Simulation summary

Calculations on Si3CGe2 (#156) with DFT (PBE) yield a density of states within about 0.2 eV of the Fermi level of 0.127 states/eV per atom.

Calculations on Hf2Ni2Al (#127) with DFT (PBE) yield a density of states within about 0.2 eV of the Fermi level of 0.665 states/eV per atom.

With DFT (PBEsol), we obtain for the (110) facet of InCo (#221) (8.7 Å thick film) a density of states within about 0.2 eV of the Fermi level of 1.055 states/eV per atom and a spin polarisation near the Fermi level of -41.93 %.

With DFT (PBE), we obtain for Nb2WCN2 (#156) a density of states within about 0.2 eV of the Fermi level of 0.187 states/eV per atom.

With RPBE, we obtain for dhcp Pd a density of states within about 0.2 eV of the Fermi level of 2.120 states/eV per atom and a mean Fermi velocity of 2.370 10⁵ m/s.

With DFT (PBEsol), we obtain for the (110) facet of HfTi2N3 (#139) (8.7 Å thick film) a density of states within about 0.2 eV of the Fermi level of 0.468 states/eV per atom.

Calculations on IrCoAl2 (#225) with RPBE yield a density of states within about 0.2 eV of the Fermi level of 0.395 states/eV per atom and a mean Fermi velocity of 3.436 10⁵ m/s.

Calculations on the (110) facet of HfZr2N3 (#139) (9.2 Å thick film) with DFT (PBE) yield a density of states within about 0.2 eV of the Fermi level of 0.402 states/eV per atom.